PBEsol on r2SCAN+rVV10 geometries predicts that tetragonal (P4mm) PbTiO$_3$(001) sandwiched between SrO-terminated SrRuO$_3$(001) electrodes under short-circuit conditions (17 cation planes thick, ending in TiO2, cubic perovskite SrRuO3 strained to fit the film, abrupt single-domain model, with Sn in place of all the outermost cations at its top interface) (remark: not checked against measurements; sensitive to spin; a band edge is near the Fermi level in r2SCAN+rVV10, so carriers may spill into the film; carriers spilled into the film in r2SCAN+rVV10, so barriers and fields reflect a pinned band edge, not the interface; such voltages were far off in lab checks, mostly with the wrong sign) has a V$_{built}$-in (top-electrode minus bottom-electrode electron barrier, zero electric displacement) of -0.23 V. HSE06 + Boltzmann transport with a constant mean free path predicts that Mo$_2$RuB$_2$ (space group Pnnm) (r2SCAN cell and atomic positions, with b > a > c) (remark: the same calculation in r2SCAN missed its lab check; the mean Hall coefficient's sign depends on the scattering that is assumed; so anisotropic that a polycrystal's value can lie far from the mean) has an apparent Hall density at T = 295 K based on the magnitude of the average R$_H$ of 9.39 ×10²² cm⁻³ and a μ$_{Hall}$/ℓ (T = 295 K, MFP ℓ in nm) of 0.540 cm²/(V s). ωB97M-V//PBE0-D3(BJ) gives gaseous IrCl2 (remark: spin-orbit coupling is treated only roughly) a ground-state spin multiplicity of 4. HSE06 on r2SCAN geometries predicts that an In atom (with a share of the trapped electrons; neighbours O at 2.08, 2.20 and 2.32 Å; nearest metal In at 3.14 Å; 1.65 Å from the defect) at an O vacancy (charge 0; the missing O was bonded to 2 In and 1 Ga; nearest metals In at 1.7 Å, In at 1.8 Å, Ga at 2.4 Å, In at 3.0 Å and Ga at 3.4 Å) in amorphous mixed oxide of indium, gallium and zinc in the atomic proportions 3:2:1 (remark: such values missed their lab check, which had only other elements; a learned potential made the glass) has a QCC C_Q for In-115 of -356 MHz and an asymmetry parameter of the nuclear quadrupole interaction of 0.87. r2SCAN+rVV10 on r2SCAN geometries predicts that Cu interstitial in a-Sc$_2$O$_3$ (charge state +1, E$_F$ at midgap, averaged over the lowest-energy site of each cell) (remark: not checked against measurements; a learned potential made the glass) has a solution energy relative to bulk Cu of 0.77 eV and a dissolution energy with respect to a free Cu atom of -3.37 eV. RPBE predicts that H at the Σ5 (001) twist grain boundary in bcc Mo (one solute atom per 0.99 nm²) (remark: the same calculation in r2SCAN missed its lab check) has a solute binding energy at the most stable site relative to an interstitial site in bulk Mo, negative if bound of -0.87 eV. B2GP-PLYP-D3(BJ)//ωB97X-D3(BJ) gives the gas-phase dissociative electron attachment e⁻ + SiMe(OEt) → Si(OEt)⁻ + CH3 (remark: not checked against measurements) a thermodynamic threshold (T = 0 K) of 2.68 eV. r2SCAN-D4//ωB97X-D3(BJ) gives gaseous SnMe3Ph (name: trimethyl(phenyl)tin) (remark: not checked against measurements) a vertical ionisation energy (VIE) of 8.39 eV and an adiabatic ionization potential of 8.09 eV.